Computed values

We ran LDA on ordered Na1.5Li0.5Se in #115 and found that its volume is 22.8 Å³ per atom.
We ran rVV10 on In2CdF4 in I4/mmm and found that its volume is 17.5 Å³ per atom.